Calculated properties

CoIr2 (Cm)
functional: DFT-r2SCAN
bulk resistivity times mean free path along the axis where the product is largest: 10.6 ×10⁻¹⁶ Ω m²
degree of spin polarization of the current: -4 %

SnO (P2_12_12_1)
functional: DFT-r2SCAN
theoretical SOC-corrected minimum direct gap: 0.92 eV
experimental value: SnO (P4/nmm): smallest direct gap 2.27 eV

BiCdBa2Sb (Cmc2_1)
functional: r2SCAN+rVV10
electron occupation of the 5p subshell per barium atom: 6.0
occupied Ba 5p band center relative to the valence band maximum: -13.68 eV
electron occupation of the 4d subshell per cadmium atom: 10
occupied Cd 4d band center relative to the valence band maximum: -8.89 eV
electron occupation of the 6s subshell per bismuth atom: 1.9
occupied Bi 6s band center relative to the valence band maximum: -10.08 eV

CuP2TeO8 (P21/m)
functional: r2SCAN+U
enthalpy of formation: -1.86 eV/atom

Ca3Pb (Pm-3m)
functional: DFT-r2SCAN
main component V_zz of the EFG tensor at Ca: -0.71 ×10²¹ V/m²
asymmetry parameter of the electric field gradient at Ca: 0.00
magnitude of the Ca quadrupole coupling constant: 0.696 MHz
highest Ca NQR frequency: 0.149 MHz
main component V_zz of the EFG tensor at Pb: 0.00 ×10²¹ V/m²

Ag2Ca2Sr (I4/mmm)
functional: DFT-r2SCAN
unscreened Drude plasma energy: 3.79 eV
minimum unscreened ħω_p over polarizations: 3.61 eV
lowest plasmon frequency: 4.26 eV
energy width of the transparent range above the plasmon: 0.00 eV
plasmonic figure of merit −ε′/ε″ at 633 nm: 1.6
α_s (opaque sample): 29 %

Ba2CaUO6 (P21/c)
functional: DFT-r2SCAN
magnitude of the Ca quadrupole coupling constant: 0.499 MHz
highest Ca NQR frequency: 0.101 MHz
main component V_zz of the EFG tensor at U: -7.94 ×10²¹ V/m²
asymmetry parameter of the electric field gradient at U: 0.91

NaCu2SnF8 (Cmmm)
functional: r2SCAN+U
mean Bader effective charge Q_B of Na: 0.90 e
mean Bader effective charge Q_B of Cu: 1.16 e
mean Bader effective charge Q_B of Sn: 2.82 e
mean Bader effective charge Q_B of F: -0.75 e

C13H14CuN2O6 (P-1)
functional: r2SCAN+rVV10
net spin moment: 0.00 μ_B/atom

ThIn2Br6 (C2/c)
functional: r2SCAN+rVV10
B_0: 21 GPa

MnCrV (I4mm)
functional: DFT-r2SCAN
DOS at E_F: 0.25 per eV per atom

TlK (Cmce)
functional: r2SCAN shifted to the HSE06 gap + spin-orbit coupling
theoretical absorption onset relative to the band gap: 0.18 eV
direct absorption onset at α = 10 μm⁻¹: 0.78 eV
direct contribution to the absorption coefficient at 589 nm: 61 per μm
η_max of an ideal 0.5 μm thick solar cell (direct transitions only): 4.2 %

Rh5Ir2Pt5 (C2/m), 193Ir Mössbauer spectrum
functional: DFT-r2SCAN
Ir isomer shift relative to Ir metal: -0.13 mm/s

Fe2TiIn (P4/mmm)
functional: DFT-r2SCAN
site-projected magnetic moment of Fe: 2.68 μ_B
site-projected magnetic moment of Ti: -1.10 μ_B
site-projected magnetic moment of In: -0.06 μ_B

MnMg3Te4 (Pmn2_1)
functional: r2SCAN+rVV10
first-neighbor distance r(Mn–Te): 2.73 Å
first-neighbor distance r(Mg–Te): 2.78 Å

ordered Mg7In0.5Al0.5 (P4/mmm)
functional: DFT-r2SCAN
bulk resistivity times mean free path along the axis where the product is largest: 10.6 ×10⁻¹⁶ Ω m²